ordered Hg0.75Zn0.25Se0.5Te0.5 [R3m]
functional: DFT-r2SCAN
a: 4.422 Å
lattice parameter c: 43.68 Å
calculated density: 7.274 g/cm3
average distance from each atom to its closest neighbor: 2.670 Å

La3CuHfS7 [P63]
functional: DFT-PBEsol
hole effective mass (harmonic mean over directions): 1.304 mₑ

WMo2ReS8, atomically thin sheet, uniaxial strain εxx = -1%, x ∥ shortest lattice vector
functional: DFT-r2SCAN
transverse in-plane strain ε_trans: 0.369 %

silver thioaluminate (AgAlS2) [P42/m]
functional: DFT-PBEsol
formation energy from the elements: -0.67 eV per atom

CoPd3Ni4 [I4/mmm]
functional: DFT-r2SCAN
bulk modulus: 197 GPa

NiPd8In5 [Amm2]
functional: DFT-PBEsol
D(E) averaged from about 0.4 eV below to about 0.4 eV above EF: 0.453 states/eV per atom

ordered Mg0.25Cd0.25Zn0.5S [R3m]
functional: DFT-HSE06
theoretical Eg: 2.79 eV

ordered AuBTe0.25S0.25Se1.5 [P1]
functional: DFT-HSE06
remark: doubtful: the result may have an error that comes from the set-up or the analysis
mean first-shell distance at the Au site: 2.747 Å